Simulation summary

formula, space group, functional, result
HfPN₃, "C2/c, monoclinic", DFT-HSE06, electronic contribution to the dielectric constant 5.84; refractive index n 2.42; optical birefringence 0.135; below-bandgap Fresnel reflectance 0.172; high-frequency polarizability α∞ 7.97 Å³ per formula unit
holmium sesquiselenide, "Fddd, orthorhombic", r2SCAN and r2SCAN+rVV10, electronic contribution to the dielectric constant 6.50; ionic dielectric constant ε_ion 8.99; refractive index n 2.55; optical birefringence 0.049; below-bandgap Fresnel reflectance 0.190; high-frequency polarizability α∞ 21.5 Å³ per formula unit